DFT results

Formula, Case, Theory, Remark, "Zn 2p3/2 core-level binding energy (CLBE, from the surface's pre-adsorption vacuum level, aligned to one measured peak) [eV]"
"ZnO(0001) (wurtzite, hydroxylated, 5.6 bridging OH/nm²)", "surface Zn atom (bonded to 4 O; 1.3 Å below the adsorbate-free surface's top heavy atom; one of 2 alike) beside intact adsorbed N2H4, adsorption density 0.92 nm⁻²", HSE06 ΔSCF on r2SCAN+rVV10 geometries, "the slab has an unscreened polarization field; the slab's own field lowers the top's lines by roughly 0.2 eV against the substrate's; its calibration, in a metal, may not carry over; a bond of the surface opens", 1024.66